{"formula": "La2Ni4SnSb3", "sg": "P-4m2", "xc": "r²SCAN", "volume [Å3/atom]": 20.1}